Task: estimate the VASP (PBEsol with hybrid band edges) result for WS<sub>2</sub> grown at 600 °C (anion share 0.1) with Ta at a doping level of 10^18 cm⁻³ (remark: an upper limit).
Answer: log₁₀ of the charge carried by compensating defects in e per cm³ 12

Task: estimate the VASP (PBEsol) result for Ge:Ga (N_Ga = 10^16 cm⁻³, T<sub>growth</sub> = 900 °C) (remark: an upper limit).
Answer: log₁₀ of the charge carried by compensating defects in e per cm³ 12